Q: What does r²SCAN give for HfTa2Mo (Immm)?
A: The free-carrier plasma frequency is 5.67 eV, the RMS Fermi velocity is 4.91 ×10⁵ m/s, the ρλ is 7.79 ×10⁻¹⁶ Ω m², the lowest plasma frequency ω$_{p}$ is 4.78 eV, the max. plasma freq. is 6.80 eV and the product of bulk resistivity and mean free path (ρ$_{0λ}$) along the optimal axis is 5.28 ×10⁻¹⁶ Ω m².

Q: What does r²SCAN give for IrBe$_{5}$ (F$\bar{4}$3m, no. 216)?
A: The free-carrier plasma frequency is 6.03 eV, the RMS Fermi velocity is 6.29 ×10⁵ m/s and the ρλ is 9.18 ×10⁻¹⁶ Ω m².